the reaction Al(CH3)2* + TaBr5* → Al(CH3)2Br* + TaBr4* on Al-terminated Al3Ta(110); r2SCAN+rVV10//rev-vdW-DF2 (remark: the same calculation in rev-vdW-DF2 missed its lab check; a lower minimum lies just before the saddle); E_a relative to separately adsorbed reactants 0.03 eV
amorphous ternary oxide containing gallium and zinc in a mole ratio of 1 to 1, O atom (bonded to 2 Ga and 1 Zn; 1.46 Å from the defect) at interstitial H (charge +1; as a hydroxyl; nearest metals Ga at 2.3 Å, Zn at 2.3 Å, Ga at 2.4 Å, Ga at 2.6 Å and Zn at 2.8 Å); DFT-r2SCAN (remark: not checked against measurements; a learned potential made the glass; without the cell's charged background, about 0.2 eV higher per unit of positive charge; with the core hole its sign may differ); O 1s binding energy shift without final-state effects, relative to the O average in the defect-free film -0.20 eV; initial-state contribution to the O 1s binding energy shift, referenced to the same atom with no defect present 0.55 eV
anatase (titanium dioxide), interstitial B diffusion, path: the lowest for long-range travel, charge +3; DFT-r2SCAN (remark: not checked against measurements); migration barrier E_m 1.16 eV; activation volume for migration (positive when the barrier increases with pressure) 2.1 Å³; biaxial strain sensitivity of the activation energy for migration, (001) plane, tension positive -69 meV/%; minimum strain derivative of the migration barrier over orientations, uniaxial stress along [100] (tensile strain positive) -34 meV/%; maximum strain derivative of the migration barrier over orientations, uniaxial stress along [100] (tensile strain positive) -21 meV/%
MoO((CH3)3CN) adsorbed on Mo(321); rev-vdW-DF2 (remark: this method missed its lab check); formation energy E_f with respect to solid molybdenum and gaseous CH4, NH3, H2O and H2 -0.70 eV
Si0.5Ge0.5(100)-(2×1), with one Cl on each dimer atom versus amorphous SiO2 with 4.1 OH per nm², initial uptake of SiH4 with no inhibitor, precursor at 10 Pa; transition-state theory on ωB97M-V//r2SCAN+rVV10 (no better than guessing on published processes) (remark: r2SCAN+rVV10 missed its lab check on sticking probabilities; first steps on ideal surfaces, not a film's selectivity; one patch of a glass that a learned potential made; the limits are for a further step that takes 1 s or no time; the slab has a lower form; this approach missed its lab check on selectivity); log10[r_uptake(Cl-terminated SiGe)/r_uptake(SiO2)] at 400 °C (lower bound) -5.0; log10[r_uptake(Cl-terminated SiGe)/r_uptake(SiO2)] at 500 °C (lower bound) -6.0; log10[r_uptake(Cl-terminated SiGe)/r_uptake(SiO2)] at 600 °C (lower bound) -6.8; upper limit of log10 S at 400 °C (S = uptake rate on Cl-terminated SiGe divided by that on SiO2) 1.9; upper limit of log10 S at 500 °C (S = uptake rate on Cl-terminated SiGe divided by that on SiO2) 1.8; upper limit of log10 S at 600 °C (S = uptake rate on Cl-terminated SiGe divided by that on SiO2) 1.7
gaseous HOCO, name: hydroxyformyl radical; ωB97M-V//ωB97X-D3(BJ); IE_ad 7.96 eV; adiabatic electron affinity EA_ad 1.52 eV
Sn_i in amorphous W4N, relaxed from the largest voids, mean over sites; RPBE on r2SCAN geometries (remark: not checked against measurements; a learned potential made the glass); E_sol vs. bulk Sn 2.12 eV
amorphous In-Ga-Zn oxide (In:Ga:Zn = 3:1:2), O atom (bonded to 3 In and 1 Zn; 2.91 Å from the defect) at interstitial H (charge -1; as H on metal; nearest metals Zn at 1.8 Å, In at 1.9 Å, In at 2.8 Å, Zn at 3.1 Å and Ga at 3.3 Å); LAK on r2SCAN geometries (remark: such values missed their lab check; a learned potential made the glass; usually not the lowest form at this charge); ¹⁷O C_Q -2.66 MHz
borophosphosilicate glass (Si28B6P4O75, B:P:Si = 3:2:14), reaction B-O + HF → B-F + H-O of one molecule with one B-O bond, at one 1.36 Å bond picked for a low transition state, with the attacked B bonded to 3 O, and the leaving O to 1 B and 1 Si at an angle of 139° to the bond, at the transition state; r2SCAN+rVV10 (remark: the glass is a bond-switching model; the attacked bond doesn't fully break); imaginary vibrational frequency with the remaining glass atoms frozen 939 cm-1; distance between the attacked B and the leaving O 1.51 Å; r(B_attacked–F_molecule) 1.72 Å; d(F_molecule–H_transferred) 1.20 Å; interatomic distance between the departing O and the migrating H 1.19 Å
amorphous oxide with a metal composition of In:Ga:Zn = 4:1:1, O atom (of those within 4 Å) whose 1s level changes most at an O vacancy (charge +2); LAK with a full core hole on r2SCAN geometries (remark: such values missed their lab check; a learned potential made the glass; some sites include a lasting rearrangement of the glass); average oxygen K-edge X-ray absorption threshold of 16 sites, taken where the cross section reaches 0.25 Mb with 1 eV broadening and calibration against the measured peak of ZnO 531.36 eV; minimum O K-edge absorption onset over 16 sites (cross-section threshold 0.25 Mb, 1 eV broadening, calibrated to the measured ZnO peak) 530.02 eV; maximum O K-edge absorption onset over 16 sites (cross-section threshold 0.25 Mb, 1 eV broadening, calibrated to the measured ZnO peak) 532.25 eV; 1σ dispersion in the onset position of the oxygen K absorption edge over 16 sites 0.59 eV; O K-edge absorption onset averaged over the 3 sites bonded to 2 In and 1 Ga (0.25 Mb threshold, 1 eV broadening, calibrated to the measured ZnO peak) 531.73 eV; mean O K-edge absorption onset over the 3 sites bonded to 2 In, 1 Ga and 1 Zn (cross-section threshold 0.25 Mb, 1 eV broadening, calibrated to the measured ZnO peak) 531.34 eV
low-k organosilicate glass (SiCOH) with a 2:3 CH3:Si ratio (Si27C18O45H54 supercell), one NH3 molecule, at one cell's bottleneck, centred 1.74 Å from the nearest atom of the undisturbed glass, closest contact H to H 2.08 Å; transition-state theory on r2SCAN+rVV10 (remark: not checked against measurements; the glass is a bond-switching model; a lower path may be missing; the top is approximate, as no saddle converged; uncertain by an order of magnitude or more; a real film may be far more permeable); log₁₀ gas permeability in mol·m/(m²·s·Pa), that cell, dilute limit, 25 °C -17.4; log₁₀ gas permeability in mol·m/(m²·s·Pa), that cell, dilute limit, 200 °C -16.3; log₁₀ gas permeability in mol·m/(m²·s·Pa), that cell, dilute limit, 400 °C -15.6
interstitial H in amorphous InGaZnO4 of low density (4.75 g/cm³), charge +1, as a hydroxyl whose O is bonded to Ga at 1.92 Å, In at 2.15 Å, with the next O 2.43 Å from H; DFT-r2SCAN (remark: a learned potential made the glass; this method's wavenumbers just missed their lab check); ω(O-H), harmonic stretch 3630 cm-1; interatomic distance of the O–H bond 0.973 Å; net Bader charge of H 0.63 e
gas-phase reaction Ni(CO)3(thf) → Ni(CO)2(thf) + CO, thf: tetrahydrofuran; a collision-limit estimate on CCSD(T)//PBE0-D3(BJ) (remark: not checked against measurements); log10 of an upper bound on the high-pressure rate constant in s⁻¹ at 200 °C 5.0; log10 of an upper bound on the high-pressure rate constant in s⁻¹ at 300 °C 7.2; log10 of an upper bound on the high-pressure rate constant in s⁻¹ at 400 °C 8.8
gaseous ethyldimethylamine (NEtMe2), C atom (bonded to 3 H and N; one of 2 alike), isolated molecule; HSE06 ΔSCF on r2SCAN+rVV10 geometries; C 1s BE (vs. E_vac, one-point calibration to experiment) 291.17 eV; E_B(C 1s) − E_B(C 1s of C bonded to 4 H in gas-phase CH4) 0.33 eV
splitting of chemisorbed Hf(CH3NCH2) into a hafnium adatom and adsorbed CH3NCH2 on HfN(100) with a mixed hafnium/nitrogen termination; harmonic transition-state theory on rev-vdW-DF2 (remark: this method missed its lab check on barriers; the program warned about an electronic state); log10(k_f/s⁻¹) at 200 °C -4.6; log10(k_f/s⁻¹) at 300 °C -1.5; log10(k_f/s⁻¹) at 400 °C 0.6; log10 of the reverse rate constant in s⁻¹ at 300 °C, per site at unit coverages 8.5
gaseous Zr(OiPr)3⁻, singlet, anion of: triisopropoxozirconium; ωB97X-D3(BJ); ZPE 7.965 eV
gas-phase dissociative attachment (e + FeF2(CO) → CO + FeF2⁻); B2GP-PLYP-D3(BJ)//ωB97X-D3(BJ) (remark: not checked against measurements; spin-contaminated); E_th (thermochemical, 0 K) -0.80 eV
α-quartz SiO2(0001) with a surface concentration of geminal silanols of 9.7 × 10¹⁴ cm⁻², ordered monolayer of the aminosilane C14H16F17NSi (O-H* + R-SiMe2(NMe2) → O-SiMe2R* + HNMe2, R = 1H,1H,2H,2H-perfluorodecyl), 2.44 molecules per nm², 2 per cell; r2SCAN+rVV10 on rev-vdW-DF2 geometries (remark: this kind of calculation missed its lab check; such changes were mostly too negative); WF shift vs. uncoated substrate (flat-band vacuum-level step) -0.14 eV
gaseous Al(allyl)2⁻, singlet, anion of: bis(allyl)aluminium; ωB97X-D3(BJ); shortest Al–C bond length (central atom to ligand) 2.111 Å; max. central atom-ligand distance d(Al-C) 4.029 Å; allyl-Al-allyl angle 83 degrees
N on O's site in amorphous Ga-Zn oxide (Ga:Zn = 1:2), at an O site originally bonded to Ga at 1.85 Å, Zn at 1.97 Å, Zn at 2.02 Å, Zn at 2.12 Å; DFT-HSE06 (remark: a learned potential made the glass; not checked against measurements, and a related check on crystals missed; the RPA puts such levels lower in energy; one site in one model); (+/-) level's depth below the conduction band minimum 1.17 eV
amorphous ternary oxide containing indium and gallium in a mole ratio of 1 to 1, O atom (neighbours Ga at 1.85 Å (which has 4 O), Ga at 1.91 Å (4 O), Ga at 1.91 Å (4 O)), defect-free, quenched sample 2, 1 eV broadening, energy scale calibrated to ZnO's measured peak; LAK with a full core hole on r2SCAN geometries (remark: such values missed their lab check; a learned potential made the glass); rising-edge energy at 0.25 Mb in the O K-edge absorption spectrum 533.11 eV; center of gravity of the O K-edge absorption from 528 to 548 eV 538.66 eV; O K-edge XAS peak position (1st of 3 peaks) 535.1 eV; photon energy of O K-edge absorption peak 2 of 3 541.3 eV; E_peak (O K-edge absorption, peak 3 of 3) 545.0 eV
Ge(110) surface with each topmost Ge atom bonded to one H atom, etch step (*Ge)(*GeH)2GeH + HF(g) + NH3(g) → (*Ge)(*GeH)2GeF + H2(g) + NH3(g) (HF replacing H, with NH3 as the proton's relay), 1.36 nm² cell; r2SCAN+rVV10; TS imag. freq. (lower limit) 626 cm-1
amorphous SiBCN with 8 at.% H (Si28B24N54C8H10 model), one H2 molecule, at one cell's bottleneck, in a ring of 5 Si, 2 B and 7 N atoms, centred 1.68 Å from the nearest atom of the undisturbed glass, closest contact H to H 1.81 Å; r2SCAN+rVV10 (remark: the glass is a bond-switching model; for the intact gas, which may also react with the glass); site-to-site jump distance across the barrier 6.4 Å; maximum host-atom displacement between the endpoints of the migration step 0.0 Å; migration energy E_m for that individual jump from its shallower side, computed with coarser settings 0.52 eV; energy barrier for that single jump from its lower-energy side at coarser settings 0.53 eV
Br-doped Cu(111) (one substitutional dopant, site 4.1 Å below the surface); rev-vdW-DF2 (remark: this method missed its lab check on pure metals); substitution energy ΔE_sub (Br source: HBr gas minus 0.5 H2, Cu sink: solid Cu) 2.20 eV